Calculated properties

Within r2SCAN, Sm3AgSiS7 in P6_3, hexagonal is found to have a largest shear thickness coupling k2 of 3.9 %, a largest clamped film e31f of 0.69 C/m² and a largest harvesting figure of 3.3 GPa.